We ran DFT-r2SCAN on the Sc-Ni-Ru compound Sc2Ni3Ru (R-3m, rhombohedral) and found that its formation enthalpy is -0.4 eV per atom.
We ran DFT-r2SCAN on Gd-211 (Pnma, orthorhombic) and found that its minimum Cu–O interatomic distance is 1.98 Å, its minimum Gd–O interatomic distance is 2.32 Å and its minimum Ba–O interatomic distance is 2.60 Å.
When Cs2LiPaSe4 (cesium lithium protactinium selenide) (P2/m, monoclinic) is calculated with r²SCAN+rVV10, the number of electrons in occupied 5p states per Cs atom is 6.0, the centroid of the occupied Cs 5p PDOS (E_VBM = 0) is -8.49 eV, the number of electrons in occupied 6d states per Pa atom is 2.7, the number of electrons in occupied 5f states per Pa atom is 1.7, the centroid of the occupied Pa 5f PDOS (E_VBM = 0) is -0.96 eV and the number of electrons in occupied 4p states per Se atom is 4.7.
We ran r²SCAN+U on LaNiO2(O2) (P-1) and found that its nearest-neighbour spacing d(O–O) is 1.45 Å, its minimum Ni–O interatomic distance is 1.80 Å and its minimum La–O interatomic distance is 2.47 Å.